Calculated properties

low-density amorphous InGaZnO4 (5.53 g/cm³), O atom (bonded to 2 Ga and 1 Zn at 1.87 to 1.93 Å), non-defective cell, melt-quench realization 2 by LAK on r²SCAN geometries (remark: such values missed their lab check; a learned potential made the glass) => quadrupole coupling C_Q of ¹⁷O 4.23 MHz